formula & space group & method & energy of formation [eV/atom] \\
\hline
Mg2Cd2SeTe3 & Fmm2 & optPBE-vdW & -0.75 \\